{"compound": "SrNa4As2", "space_group": "R-3m", "method": "r²SCAN+rVV10", "theoretical density [g/cc]": 3.12, "cohesion energy [eV atom⁻¹]": 2.53}
{"compound": "PdLi2Na2H4", "space_group": "I4/mmm", "method": "DFT (r2SCAN)", "theoretical density [g/cc]": 2.72, "energy relative to the most stable decomposition products [meV atom⁻¹]": 19, "cohesion energy [eV atom⁻¹]": 2.45, "DOS(EF) [per eV per atom]": 0.04}
{"compound": "Cl2OF4", "space_group": "C2", "method": "vdW-DF3-opt2", "theoretical density [g/cc]": 2.63}
{"compound": "Rh2KB2", "space_group": "I4/mmm", "method": "DFT (r2SCAN)", "theoretical density [g/cc]": 4.94, "energy relative to the most stable decomposition products [meV atom⁻¹]": 30, "cohesion energy [eV atom⁻¹]": 5.14, "DOS(EF) [per eV per atom]": 0.23}